At the r²SCAN+rVV10 level, the reaction MoO2Cl2 → MoO2Cl* + Cl* at a full inhibitor layer of phenylphosphonic acid (bound by PhPO3H2 → PC6H6O3* + ½ H2; 2.0 per nm²) on bare Mo(110) (1.54 nm² cell) (remark: not checked against measurements; an unconfirmed saddle; other bonds change too) shows a ΔE‡ relative to the separated reactants of -1.70 eV and an activation energy from the adsorbed state of 0.92 eV.
According to transition-state theory on optB88-vdW//r²SCAN+rVV10, HfCl4 adsorbed on a full inhibitor layer of (dimethylamino)trimethylsilane (bound by SiMe3(NMe2) → SiC3H9* + C2H6N*; 1.2 per nm²) on (2×1)-O/W(110) with 1/2 ML of O at 3-fold sites (1.70 nm² supercell) (remark: not checked against measurements; with estimated vibrations) has an Arrhenius activation energy of molecular desorption at 250 °C of 1.47 eV, a common logarithm of k_des in s⁻¹ for the molecularly adsorbed species leaving intact at 150 °C of -0.3, a common logarithm of k_des in s⁻¹ for the molecularly adsorbed species leaving intact at 250 °C of 3.1 and a common logarithm of k_des in s⁻¹ for the molecularly adsorbed species leaving intact at 350 °C of 5.3.
According to optB88-vdW//r²SCAN+rVV10, bis(ethylcyclopentadienyl)ruthenium adsorbed on a full inhibitor layer of p-toluidine (bound by toluidine → C7H8N* + ½ H2; 1.9 per nm²) on Ru(0001) (clean surface) (1.57 nm² supercell) (remark: not checked against measurements) has an energy change on adsorption of the intact molecule (negative if bound) of -1.02 eV.
At the transition-state theory on rev-vdW-DF2//r²SCAN+rVV10 level, the reaction MoO2Cl2 → MoO2Cl(H)* + Cl* (addition of the surface's O-H to its oxo ligand, with what it took from the surface in brackets, in which further bonds part too) on monoclinic HfO2(001) after amination to coverages of 3.8 nm⁻² bridging NH2 and 3.8 nm⁻² bridging OH (1.06 nm² supercell, gas pressure 10 Pa) (remark: this method missed its lab check on sticking probabilities; a lower path may exist; other bonds change too; the product can fall back, so it assumes a further step that takes 1 s; the saddle may be that of another motion; the slab has a lower form; with estimated vibrations) shows a log10(net TOF / s⁻¹) at 150 °C, without competing reactions of -2.0, a log10(net TOF / s⁻¹) at 250 °C, without competing reactions of -2.1, a log10(net TOF / s⁻¹) at 350 °C, without competing reactions of -3.8 and a log10(net TOF / s⁻¹) at 450 °C, without competing reactions of -5.2.
At the transition-state theory on HSE06-D3(BJ)//r²SCAN+rVV10 level, the reaction O-H* + MoO2Cl2 → O-MoO2Cl* + HCl at a full inhibitor layer of (dimethylamino)dimethyl(3,3,3-trifluoropropyl)silane (bound by SiMe2(C2H4CF3)(NMe2) + H* → SiC5H10F3* + C2H7N; 2.1 per nm²), less one molecule per cell, on OH-terminated amorphous SiO2 (4.1 OH nm⁻²) (1.45 nm² supercell, gas pressure 10 Pa) (remark: not checked against measurements; one patch of a glass that a learned potential made; the slab has a lower form; with estimated vibrations) shows an activation energy of the reaction from the adsorbed state, from the local Arrhenius slope at 400 °C of 0.92 eV, a log10 of the forward rate constant from the adsorbed state (s⁻¹) at 400 °C of 6.4, a common logarithm of the rate coefficient for the reverse process (per second) at 400 °C of 11.6 and a log10 γ (γ = reaction probability per collision) at 400 °C of -6.0.
At the r²SCAN+rVV10 level, H2O adsorbed on a full inhibitor layer of butylphosphonic acid (bound by BuPO3H2 → PC4H10O3* + H*; 3.8 per nm²) on pristine C54-TiSi2(001) (1.57 nm² supercell) (remark: includes a rearrangement of the surface; the slab has a lower form) shows a change in the surface-normal dipole moment per cell on adsorption, positive if its positive end is on the vacuum side of 0.19 e Å, a ΔΦ_ads of -0.22 eV, an adsorption-energy ZPE correction of 0.13 eV and a harmonic ΔS of adsorption at 250 °C and 1 bar of -158 J/(mol K).
According to r²SCAN+rVV10, the reaction C5H14NSi* → CH2* + C4H12NSi* at a full inhibitor layer of (dimethylamino)trimethylsilane (bound by SiMe3(NMe2) → SiC5H14N* + ½ H2; 1.9 per nm²) on Cu(110) (clean surface) (1.08 nm² supercell) (remark: this method missed its lab check on layers' densities and losses; the saddle may be that of another motion) has an energy barrier of 1.41 eV.
According to transition-state theory on optB88-vdW//r²SCAN+rVV10, the reaction O-H* + MoO2Cl2 → O-MoO2Cl* + HCl at a full inhibitor layer of (dimethylamino)dimethyl(3,3,3-trifluoropropyl)silane (bound by SiMe2(C2H4CF3)(NMe2) + H* → SiC5H10F3* + C2H7N; 1.8 per nm²), less one molecule per cell, on amorphous Al2O3 with 7.2 OH per nm² (1.11 nm² cell, gas at 10 Pa) (remark: not checked against measurements; one patch of a glass that a learned potential made; the slab has a lower form; with estimated vibrations) has an activation energy of the reaction from the adsorbed state, from the local Arrhenius slope at 400 °C of 0.82 eV, a log10 of the forward rate constant from the adsorbed state (s⁻¹) at 400 °C of 7.1, a common logarithm of the rate coefficient for the reverse process (per second) at 400 °C of 10.8 and a log10 γ (γ = reaction probability per collision) at 400 °C of -0.1.
According to transition-state theory on ωB97M-V//r²SCAN+rVV10, the reaction Ru(dmbd)(CO)3 → Ru(dmbd)(CO)2* + CO (Ru(dmbd)(CO)3 = tricarbonyl(2,3-dimethylbutadiene)ruthenium) on F/NH-terminated amorphous Si3N4 (4.3 F nm⁻², 4.3 NH nm⁻²) (1.16 nm² supercell, gas pressure 10 Pa) (remark: r2SCAN+rVV10 missed its lab check on sticking probabilities; a higher saddle may lie on the way; an unconfirmed saddle; an upper limit; its edge-sharing tetrahedra may be unusually reactive; one patch of a glass that a learned potential made; the slab has a lower form) has an activation energy of the reaction from the adsorbed state, from the local Arrhenius slope at 250 °C of 1.54 eV, a log10 of the forward rate constant from the adsorbed state (s⁻¹) at 250 °C of -1.4 and a log10 γ (γ = reaction probability per collision) at 250 °C of -11.9.
According to transition-state theory on r²SCAN+rVV10, the reaction Si-H* + Ru(tmm)(CO)3 → Si-Ru(CO)3(tmm·H)* (Ru(tmm)(CO)3 = tricarbonyl(trimethylenemethane)ruthenium) at a full inhibitor layer of butanethiol (bound by BuSH + NH2* → C4H9S* + NH3; 3.4 per nm²) on Si(100)(2×1) saturated with one NH2/H pair per dimer (all NH2 on one side of the row) (1.18 nm² supercell, gas pressure 10 Pa) (remark: not checked against measurements; an unconfirmed saddle; with estimated vibrations) has an activation energy of the reaction from the adsorbed state, from the local Arrhenius slope at 250 °C of 1.79 eV, a base-10 logarithm of the Arrhenius A factor for reaction from the adsorbed precursor state in s⁻¹ at 250 °C of 12.3, a log10 of the forward rate constant from the adsorbed state (s⁻¹) at 250 °C of -4.9, a common logarithm of the rate coefficient for the reverse process (per second) at 250 °C of 2.8 and a base-10 logarithm of the per-site forward rate in s⁻¹ at 250 °C, assuming no reverse reaction of -14.8.
According to r²SCAN+rVV10, the reaction Hf(NMe2)4 → C8H23HfN4* + H* (by C-H scission; Hf(NMe2)4 = tetrakis(dimethylamido)hafnium) at a full inhibitor layer of aniline (bound by aniline → C6H6N* + H*; 3.6 per nm²), less one molecule per cell, on clean (111) face of CoSi2 exposing a Si-Co-Si triple layer (1.10 nm² supercell) (remark: not checked against measurements) has a reaction energy from the separated reactants to the adsorbed products of -0.51 eV.
According to transition-state theory on rev-vdW-DF2//r²SCAN+rVV10, Co(CO)3(NO) adsorbed on clean TiN(100) surface (1.16 nm² supercell) (remark: not checked against measurements; its electronic state is in doubt; the adsorbed molecule has a nearly broken bond) has an Arrhenius activation energy of molecular desorption at 250 °C of 1.89 eV, a common logarithm of k_des in s⁻¹ for the molecularly adsorbed species leaving intact at 150 °C of -2.4, a common logarithm of k_des in s⁻¹ for the molecularly adsorbed species leaving intact at 250 °C of 1.9, a common logarithm of k_des in s⁻¹ for the molecularly adsorbed species leaving intact at 350 °C of 4.8 and a common logarithm of k_des in s⁻¹ for the molecularly adsorbed species leaving intact at 450 °C of 6.9.
According to rev-vdW-DF2//r²SCAN+rVV10, the reaction HfCp(NMe2)3 → Hf(C5H5)(NMe2)2* + NMe2* (HfCp(NMe2)3 = (cyclopentadienyl)tris(dimethylamido)hafnium) on clean NiAl(110) surface (0.92 nm² supercell) (remark: not checked against measurements) has a reaction energy from the separated reactants to the adsorbed products of -0.88 eV.
According to optB88-vdW//r²SCAN+rVV10, bis(ethylbenzene)molybdenum adsorbed on wurtzite CoO(0001) with 5.7 bridging OH per nm² (a model of cobalt's native oxide) (1.40 nm² cell) (remark: not checked against measurements; this method nearly closes the oxide's gap) has an energy change on adsorption of the intact molecule (negative if bound) of -1.23 eV.
At the optB88-vdW//r²SCAN+rVV10 level, the reaction [C4H9S]* + MoCl5 → Cl* + [C4H9S]MoCl4 at a full inhibitor layer of butanethiol (bound by BuSH → C4H9S* + ½ H2; 6.1 per nm²) on bare Co(0001) (1.47 nm² cell) (remark: not checked against measurements; a higher saddle may lie on the way; an inhibitor lifts off the surface, over an unknown barrier; from a constrained structure, not a true saddle; includes a rearrangement of the surface; the top may be a constrained point on the way into the layer) shows a ΔE‡ relative to the separated reactants of 1.66 eV.
According to transition-state theory on optB88-vdW//r²SCAN+rVV10, tricarbonyl(trimethylenemethane)ruthenium adsorbed on OH-terminated hexagonal La2O3(0001) at a coverage of 10.0 OH nm⁻² (1.20 nm² supercell) (remark: not checked against measurements; includes a rearrangement of the surface; the slab has a lower form; the surface has many forms, and lower ones may exist) has an Arrhenius activation energy of molecular desorption at 250 °C of 0.69 eV, a common logarithm of k_des in s⁻¹ for the molecularly adsorbed species leaving intact at 150 °C of 8.9, a common logarithm of k_des in s⁻¹ for the molecularly adsorbed species leaving intact at 250 °C of 10.5, a common logarithm of k_des in s⁻¹ for the molecularly adsorbed species leaving intact at 350 °C of 11.5 and a common logarithm of k_des in s⁻¹ for the molecularly adsorbed species leaving intact at 450 °C of 12.3.
According to r²SCAN+rVV10, the reaction [C5H4N]H* + MoO2Cl2 → [C5H4N]MoO2Cl* + HCl at a full inhibitor layer of pyridine (bound by pyridine → C5H4N* + H*; 2.0 per nm²) on amorphous MoO3 slab with a surface OH density of 4.1 per nm², modeling the native oxide on molybdenum (1.46 nm² supercell) (remark: not checked against measurements; a structure isn't fully relaxed; one patch of a glass that a learned potential made) has a ΔE_r for non-interacting reactants going to non-interacting products of -0.57 eV.
At the r²SCAN+rVV10 level, the reaction Cl* + Si3H8 → H* + SiH(SiH3)2Cl on Si0.5Ge0.5(100)-(2×1), with one Cl on each dimer atom (1.22 nm² cell) (remark: one random arrangement of the alloy) shows a r(H–Ge) for the bond formed, product structure of 1.53 Å.
According to transition-state theory on rev-vdW-DF2//r²SCAN+rVV10, the reaction MoCl4* + H2 → MoHCl3* + HCl on amorphous WO3 slab with 4.1 OH per nm², standing in for the native oxide on W, on which O-H* + MoCl5 → O-MoCl4* + HCl has taken place (1.46 nm² supercell, gas pressure 10 Pa) (remark: not checked against measurements; one patch of a glass that a learned potential made; the precursor's own reaction is doubtful) has an activation energy of the reaction from the adsorbed state, from the local Arrhenius slope at 250 °C of 0.99 eV, a log10 of the forward rate constant from the adsorbed state (s⁻¹) at 250 °C of -0.1, a common logarithm of the rate coefficient for the reverse process (per second) at 250 °C of 11.6 and a log10 γ (γ = reaction probability per collision) at 250 °C of -12.0.
At the ωB97M-V//r²SCAN+rVV10 level, the reaction Ru(cymene)(chd·H)* + H2 → Ru(chd·H)(H2)* + cymene (with the co-reactant's H-H bond parted) on amorphous TiO2 with 4.1 OH/nm² after O-H* + Ru(cymene)(chd) → O-Ru(cymene)(chd·H)* (1.46 nm² supercell) (remark: not checked against measurements; one patch of a glass that a learned potential made) shows a reaction energy from the separated reactants to the adsorbed products of 0.58 eV, a ΔE_r for non-interacting reactants going to non-interacting products of 1.61 eV and a desorption energy of the gaseous by-product of 1.03 eV.
According to transition-state theory on r²SCAN+rVV10, the reaction C4H12NSi* → CH3* + C3H9NSi* at a full inhibitor layer of bis(dimethylamino)dimethylsilane (bound by SiMe2(NMe2)2 → SiC4H12N* + C2H6N*; 1.3 per nm²) on clean c-TaN(100), distorted (1.54 nm² supercell) (remark: this method missed its lab check on layers' densities and losses; a structure isn't fully relaxed; faster ways of decomposing weren't searched; its electronic state is in doubt; the ideal slab's distortion is peculiar to this cell; the product can fall back, so it assumes a further step that takes 1 s; the products may lie far above their lowest places; with estimated vibrations) has a log10(net TOF / s⁻¹) at 150 °C, without competing reactions of -5.3, a log10(net TOF / s⁻¹) at 250 °C, without competing reactions of -3.2, a log10(net TOF / s⁻¹) at 350 °C, without competing reactions of -2.8 and a log10(net TOF / s⁻¹) at 450 °C, without competing reactions of -2.5.
At the transition-state theory on r²SCAN+rVV10 level, tetrakis(dimethylamido)titanium adsorbed on disordered RuO2 layer on Ru(0001), with 3.8 OH per nm² (a model of ruthenium's native oxide) (1.57 nm² cell) (remark: not checked against measurements; includes a change of the surface's moments; includes a rearrangement of the surface; one patch of a glass that a learned potential made) shows an Arrhenius activation energy of molecular desorption at 250 °C of 3.28 eV, a log10(A_des / s⁻¹) for molecular desorption at 250 °C of 23.4, a common logarithm of k_des in s⁻¹ for the molecularly adsorbed species leaving intact at 150 °C of -15.7, a common logarithm of k_des in s⁻¹ for the molecularly adsorbed species leaving intact at 250 °C of -8.2, a common logarithm of k_des in s⁻¹ for the molecularly adsorbed species leaving intact at 350 °C of -3.1 and a common logarithm of k_des in s⁻¹ for the molecularly adsorbed species leaving intact at 450 °C of 0.5.